Calculated properties

Compound & Theory & Remark & Segregation energy from the Cu lattice interior, most stable bulk site as reference (negative = stable segregation) [eV] \\
\hline
GB diffusion of Zn in fcc Cu, Σ9 (221)[11̄0] symmetric tilt boundary & RPBE & the same calculation in r2SCAN missed its lab check & -0.05 \\